{"compound": "hexagonal PrH3O3", "method": "DFT (PBE)", "volume [Å³/atom]": 9.9}